Computed values

With SG4, we obtain for a (001)-oriented monoclinic Bi₂In₂Au₃ surface (C2/m, No. 12) (5.7 Å slab) (remark: doubtful: it includes the strain energy of another functional's geometry) a surface energy σ of 0.34 J m⁻².
With PBEsol, we obtain for a (11-20)-oriented rhombohedral AuBa₂O₂I surface (R-3m, No. 166) (10.8 Å slab) a surface energy σ of 0.43 J m⁻².
Calculations on a (110)-oriented monoclinic HgPb₂O₂Cl₂ surface (C2/m, No. 12) (3.7 Å slab) with SCAN+rVV10 (remark: doubtful: it includes the strain energy of another functional's geometry) yield a surface energy σ of 0.35 J m⁻².
Calculations on the (110) surface of Rh4NiIn5 (P4/mmm) (8.8 Å film) with r2SCAN+rVV10 yield a surface energy σ of 1.49 J m⁻².